Crystal & Symmetry & System & Method & Remark & Result \\
\hline
Cu₂STe & P4mm, tetragonal & - & PBE+D3(BJ) & - & density of states within about 0.4 eV of the Fermi energy 0.554 states/eV per atom \\
Sr₂NbTiO₆ & P4/mmm, tetragonal & neutral O vacancy (next to 2 Nb), 30-atom cell & DFT-r2SCAN & - & density of states within about 0.4 eV of the Fermi energy 0.259 states/eV per atom \\
4H-barium ruthenate & P6₃/mmc, hexagonal & neutral Ru vacancy, 40-atom cell & DFT-PBEsol & doubtful & density of states within about 0.4 eV of the Fermi energy 0.620 states/eV per atom \\
In₄CN₃ & Pm3̄m, cubic & - & DFT (LDA) & - & density of states within about 0.4 eV of the Fermi energy 0.324 states/eV per atom \\
HfMoN₂ & P6̄, hexagonal & - & DFT-PBEsol & - & density of states within about 0.4 eV of the Fermi energy 0.207 states/eV per atom \\
hercynite (iron aluminate) & - & Au-for-Fe substitution, 1 in 4 & DFT-PBEsol & doubtful & density of states within about 0.4 eV of the Fermi energy 0.290 states/eV per atom; spin polarization near E_F -32.04 % \\
Ag₂Mg₂CO & R3m, rhombohedral & under -0.8% of biaxial strain in the (0001) plane (on the ordered crystal's own axes) & DFT-r2SCAN & - & density of states within about 0.4 eV of the Fermi energy 0.276 states/eV per atom \\
Ge₂PbC₃ & P3m1, trigonal & - & WC & - & density of states within about 0.4 eV of the Fermi energy 0.171 states/eV per atom \\
Ti₆CN₅ & C2/m, monoclinic & - & DFT-PBEsol & - & density of states within about 0.4 eV of the Fermi energy 0.372 states/eV per atom; shear modulus (VRH average) 206.5 GPa; E_VRH 502.2 GPa; isotropic Poisson ratio (VRH) 0.216 \\
Ti₂Ga₂SnGe & P4mm, tetragonal & As-for-Sn substitution, 1 in 4 & optB88-vdW & - & density of states within about 0.4 eV of the Fermi energy 0.509 states/eV per atom \\
Mg₅Al₃ & Amm2, orthorhombic & Pb-for-Al substitution (site 2 of 3), 1 in 24 & DFT-r2SCAN & - & density of states within about 0.4 eV of the Fermi energy 0.407 states/eV per atom \\
L12 ScPt₃ & - & Y-for-Sc substitution, 1 in 8 & DFT-r2SCAN & doubtful & density of states within about 0.4 eV of the Fermi energy 0.603 states/eV per atom \\
YCu4Al8 & Immm & neutral Cu vacancy, 26-atom cell & DFT-PBEsol & - & density of states within about 0.4 eV of the Fermi energy 0.277 states/eV per atom \\
WSiC₂ & P6₃mc, hexagonal & Bi-for-Si substitution, 1 in 8 & r²SCAN+D3(BJ)-ATM+SOC & - & density of states within about 0.4 eV of the Fermi energy 0.358 states/eV per atom \\
NbVC & P3m1, trigonal & - & DFT (LDA) & doubtful: the average over energy may be far from the value at the Fermi level itself, and can even change the other way & density of states within about 0.4 eV of the Fermi energy 0.643 states/eV per atom \\
TaWMo2S8 & P3m1 & - & LAK & - & density of states within about 0.4 eV of the Fermi energy 0.173 states/eV per atom \\